Simulation summary

## TiReS3Se [P3m1], -3% biaxial strain in the (0001) plane
PBE+D3(BJ) results
net magnetic moment μ: 0.03 μ_B/atom

## Co3Pt2 [C2/m], on the lattice of Co3Ni2
LDA (VWN) results
net magnetic moment μ: 0.77 μ_B/atom